Computed values

[finite-field PBEsol] OH-terminated α-cristobalite SiO2(101) with 4.9 single Si-OH groups per nm², those unreacted O-H bonds that were held in place (5 per cell) around the step O-H* + Ru(EtCp)(dmpd) → O-Ru(EtCp)* + Hdmpd (dmpd = 2,4-dimethylpentadienyl), 1.6 nm² per periodic cell (remark: not checked against measurements; each bond is taken as a local mode): integrated molar absorption coefficient summed over their IR stretching bands (before the step, field normal to the surface) = 35 km/mol